{"formula": "HfSbS₄", "case": "P_S (next to 2 Hf and 1 Sb) in a sheet, 1 out of 24", "xc": "BEEF-vdW", "electronic density of states near the Fermi level (within about 0.4 eV) [states/eV per atom]": 0.267}
{"formula": "PdPtCo2Ge2", "sg": "P4mm", "case": "neutral Co-on-Pt antisite, 24-atom cell", "xc": "DFT-HSE06", "remark": "doubtful: the cells may be in different spin or electronic states, so their differences needn't come from the stated change", "electronic density of states near the Fermi level (within about 0.4 eV) [states/eV per atom]": 0.274, "spin polarization ratio near the Fermi energy [%]": 1.65, "M_tot per cell [μ_B]": 11.01, "highest spin magnetic moment among all atomic sites [μ_B]": 2.014}
{"formula": "YSc₃Sb₄", "sg": "Cmmm, orthorhombic", "xc": "N12", "electronic density of states near the Fermi level (within about 0.4 eV) [states/eV per atom]": 0.227}
{"formula": "SrAg₂BiF₈", "sg": "P-1, triclinic", "case": "Bi_Ag (q = 0), calculated in a cell of 36 atoms", "xc": "DFT-HSE06", "electronic density of states near the Fermi level (within about 0.4 eV) [states/eV per atom]": 0.331}
{"formula": "Heusler Co₂FeSi", "case": "Cu_Fe, 1 out of 8", "xc": "DFT-PBEsol", "electronic density of states near the Fermi level (within about 0.4 eV) [states/eV per atom]": 0.903, "spin polarization ratio near the Fermi energy [%]": -56.33, "M_tot per cell [μ_B]": 38.75, "highest spin magnetic moment among all atomic sites [μ_B]": 2.810}
{"formula": "WPdNi₂Ge₂", "sg": "P4mm, tetragonal", "case": "Bᵢ (q = 0), calculated in a cell of 24 atoms", "xc": "DFT-PBEsol", "electronic density of states near the Fermi level (within about 0.4 eV) [states/eV per atom]": 0.636}
{"formula": "HfNb3Mo2N6", "sg": "P3m1", "xc": "MS2", "electronic density of states near the Fermi level (within about 0.4 eV) [states/eV per atom]": 0.391}
{"formula": "In₂AgAuAs₄", "sg": "P-1, triclinic", "xc": "DFT-PBEsol", "electronic density of states near the Fermi level (within about 0.4 eV) [states/eV per atom]": 0.268, "ΔH_mix relative to InAuAs₂ (C2/m) and InAgAs₂ (C2/m) [meV atom⁻¹]": -1.502}
{"formula": "TaVAl₆", "sg": "P4/mmm, tetragonal", "case": "Zr_Ta, 1 out of 4", "xc": "M06-SX", "electronic density of states near the Fermi level (within about 0.4 eV) [states/eV per atom]": 0.124}
{"formula": "V₂Ru", "sg": "P-3m1, trigonal", "case": "v_V (q = 0) (next to 8 V), calculated in a cell of 36 atoms", "xc": "DFT-HSE06", "remark": "doubtful: the average over energy may be far from the value at the Fermi level itself, and can even change the other way", "electronic density of states near the Fermi level (within about 0.4 eV) [states/eV per atom]": 0.435}
{"formula": "Zr₆PtPd", "sg": "Pm-3, cubic", "xc": "MS0", "electronic density of states near the Fermi level (within about 0.4 eV) [states/eV per atom]": 1.079}
{"formula": "TaNb₂Mo₂Si₁₀", "sg": "Fmmm, orthorhombic", "case": "Nb_Mo (q = 0), calculated in a cell of 45 atoms", "xc": "r2SCAN+rVV10", "electronic density of states near the Fermi level (within about 0.4 eV) [states/eV per atom]": 0.261}
{"formula": "ZrRuSb", "sg": "F-43m, cubic", "xc": "DFT-HSE06", "electronic density of states near the Fermi level (within about 0.4 eV) [states/eV per atom]": 0.958}
{"formula": "Ca₂Au₃InAl₄", "sg": "P-4m2, tetragonal", "xc": "r2SCAN+SOC", "electronic density of states near the Fermi level (within about 0.4 eV) [states/eV per atom]": 0.395}
{"formula": "Rh₄NiSi₂", "sg": "R-3m, rhombohedral", "case": "Al_Si, 1 out of 8", "xc": "DFT-PBEsol", "electronic density of states near the Fermi level (within about 0.4 eV) [states/eV per atom]": 0.873, "spin polarization ratio near the Fermi energy [%]": -3.93}
{"formula": "La₃TiAlS₇", "sg": "P6₃, hexagonal", "xc": "r2SCAN+rVV10", "remark": "doubtful: the cell's symmetry or starting geometry may have kept it from a lower structure", "electronic density of states near the Fermi level (within about 0.4 eV) [states/eV per atom]": 0.205, "spin polarization ratio near the Fermi energy [%]": 92.69}
{"formula": "ScFe₄P₂", "sg": "P4₂/mnm, tetragonal", "case": "Cu_Fe, 1 out of 16", "xc": "DFT-HSE06", "electronic density of states near the Fermi level (within about 0.4 eV) [states/eV per atom]": 0.276, "spin polarization ratio near the Fermi energy [%]": -42.91, "M_tot per cell [μ_B]": 40.48, "highest spin magnetic moment among all atomic sites [μ_B]": 2.973}
{"formula": "Ba₃AlSb₂SO₈", "sg": "P-1, triclinic", "case": "closely spaced dopants", "xc": "HSEsol", "electronic density of states near the Fermi level (within about 0.4 eV) [states/eV per atom]": 0.080}
{"formula": "Ta2CrFe3", "sg": "R-3m", "xc": "SOGGA", "electronic density of states near the Fermi level (within about 0.4 eV) [states/eV per atom]": 1.283, "spin polarization ratio near the Fermi energy [%]": -9.88, "highest spin magnetic moment among all atomic sites [μ_B]": 0.491}
{"formula": "Nb3Au2", "sg": "I4/mmm", "xc": "DFT-r2SCAN", "electronic density of states near the Fermi level (within about 0.4 eV) [states/eV per atom]": 0.618}
{"formula": "Cu₃Zn", "sg": "I4/mmm, tetragonal", "case": "Au_Cu (site 2 of 2), 1 out of 24", "xc": "DFT-HSE06", "electronic density of states near the Fermi level (within about 0.4 eV) [states/eV per atom]": 0.216}
{"formula": "W₃VS₄Se₄", "sg": "P3m1, trigonal", "xc": "mBEEF", "electronic density of states near the Fermi level (within about 0.4 eV) [states/eV per atom]": 0.111, "spin polarization ratio near the Fermi energy [%]": -17.45, "highest spin magnetic moment among all atomic sites [μ_B]": 1.179}
{"formula": "HfZr₅NbN₇", "sg": "R3m, rhombohedral", "xc": "DFT-r2SCAN", "electronic density of states near the Fermi level (within about 0.4 eV) [states/eV per atom]": 0.328}
{"formula": "MgFe3C", "sg": "Pm-3m", "case": "neutral Mg vacancy, 35-atom cell", "xc": "DFT-r2SCAN", "electronic density of states near the Fermi level (within about 0.4 eV) [states/eV per atom]": 0.753, "spin polarization ratio near the Fermi energy [%]": -55.41, "M_tot per cell [μ_B]": 50.7, "highest spin magnetic moment among all atomic sites [μ_B]": 2.662}
{"formula": "Nb₄SnC₂S", "sg": "P-6m2, hexagonal", "xc": "DFT-HSE06", "electronic density of states near the Fermi level (within about 0.4 eV) [states/eV per atom]": 0.363}
{"formula": "Ti₄C₃O", "sg": "Pm-3m, cubic", "xc": "DFT-HSE06", "electronic density of states near the Fermi level (within about 0.4 eV) [states/eV per atom]": 0.241}
{"formula": "Pd5BiSe", "sg": "P4/mmm", "case": "neutral Pd-on-Bi antisite, 28-atom cell", "xc": "TM", "remark": "doubtful: the average over energy may be far from the value at the Fermi level itself, and can even change the other way", "electronic density of states near the Fermi level (within about 0.4 eV) [states/eV per atom]": 0.685}
{"formula": "ZrTiN2", "sg": "P-3m1", "case": "neutral Zr-on-Ti antisite (site 2 of 2), 48-atom cell", "xc": "DFT-PBEsol", "electronic density of states near the Fermi level (within about 0.4 eV) [states/eV per atom]": 0.357}
{"formula": "Ca₂ScPd₄Ge₃", "sg": "P-4m2, tetragonal", "xc": "DFT-r2SCAN", "electronic density of states near the Fermi level (within about 0.4 eV) [states/eV per atom]": 0.543}
{"formula": "MnFe₃N₄", "sg": "I-42m, tetragonal", "case": "Cu_Mn, 1 out of 4", "xc": "DFT-PBEsol", "electronic density of states near the Fermi level (within about 0.4 eV) [states/eV per atom]": 0.667}
{"formula": "Ni₃Ge", "sg": "P6₃/mmc, hexagonal", "case": "Ge_Ni (q = 0), calculated in a cell of 24 atoms", "xc": "DFT-HSE06", "electronic density of states near the Fermi level (within about 0.4 eV) [states/eV per atom]": 0.370}
{"formula": "Ag₃Al₅", "sg": "P3m1, trigonal", "case": "Zn_Ag (site 2 of 6), 5.56% Zn doping", "xc": "DFT-PBEsol", "electronic density of states near the Fermi level (within about 0.4 eV) [states/eV per atom]": 0.356}